Calculated properties

According to r2SCAN, the (001) surface of TiAu in P4/mmm (ending in half a plane of Au over Ti) has an outer atoms move out from slab middle (Au) of -0.21 Å.

At the r2SCAN level, the (001) surface of Fe2 Ge2 La1 in I4/mmm, #139 (terminated by a half layer of La, with Ge beneath) shows an outer atoms move out from slab middle (La) of -0.24 Å.

At the r2SCAN level, the (0001) surface of BaNi2Ga in R-3m (ending in half a plane of Ba over Ni) shows an outer atoms move out from slab middle (Ba) of -0.38 Å.

According to r2SCAN, the (10-11) surface of BaAg2 in P6/mmm (ending in Ag over Ba) has an outer atoms move out from slab middle (Ag) of -0.21 Å.

According to r2SCAN, the (100) surface of Pt2 Sc1 Si1 in Cmcm, #63 (Pt2 Sc1 Si1-terminated, with Pt2 Sc1 Si1 beneath) has an outer atoms move out from slab middle (Sc) of -0.21 Å, an outer atoms move out from slab middle (Pt) of -0.13 Å and an outer atoms move out from slab middle (Si) of 0.17 Å.

At the r2SCAN level, the (101) surface of Pd5ZnP in P4/mmm (ending in half a plane of Pd over Pd and Pd) shows an outer atoms move out from slab middle (Pd) of -0.21 Å.

At the r2SCAN level, the (11-20) surface of Zn2SeS in R3m (ending in Zn2SeS over Zn2SeS) shows an outer atoms move out from slab middle (Se) of 0.28 Å and an outer atoms move out from slab middle (S) of -0.01 Å.

According to r2SCAN, the (110) surface of Cd3 Tm1 in Cmcm, #63 (Cd-terminated, with Cd and Cd beneath) has an outer atoms move out from slab middle (Cd) of -0.18 Å.